First-principles data

1. FeRuSi4 (Pmma), 2 + 2 superlattice: PET-OMat-S (machine-learned potential) volume 13.6 Å³/atom
2. hexagonal Nb<sub>2</sub>Ir<sub>3</sub>Ru<sub>3</sub> (P-6m2), 1/1 SL: PBEsol density of states within about 0.4 eV of the Fermi level 0.990 states/eV per atom, shear modulus (Hill average) 169.0 GPa, Young's modulus (Hill average) 431.1 GPa, highest zone-centre vibration of the computed cell 222.9 cm⁻¹, Poisson's ratio (Hill average) 0.275, longitudinal speed of sound in a polycrystal 5.967 km/s